Calculated properties

Si(100)-(2×1), with one H on each dimer atom, then modified (H replaced by Br: 0.8 per nm²), recoil ejection of SiBr from the surface, kick along the outward normal to the group SiBr as a whole, which has 3 Si-Si bonds to the surface and whose Si lies 2.08 Å below the highest atom, 1.18 nm² cell at 0 K, one trajectory after a recoil of 19.06 eV by r²SCAN molecular dynamics → gain in potential energy (at 72.03 fs) 8.36 eV, gain in potential energy (at 85.81 fs) 9.36 eV, gain in potential energy (at 98.13 fs) 9.86 eV
reconstructed clean monoclinic HfO$_2$(001) after O → 2 F replacement at a density of 2.8 per nm², recoil ejection of HfF from the surface, outward-normal kick to the whole HfF group incl. shared ligands, 4 Hf-O, 1 Hf-F and 1 F-Hf bonds to the surface, Hf 1.21 Å below the highest atom, 1.06 nm² cell, 0 K, one trajectory, 21.16 eV recoil by r²SCAN molecular dynamics → gain in potential energy (at 115.41 fs) 12.83 eV, gain in potential energy (at 140.88 fs) 13.47 eV, gain in potential energy (at 175.97 fs) 15.43 eV, gain in potential energy (at 207.69 fs) 14.26 eV, gain in potential energy (at 242.48 fs) 15.37 eV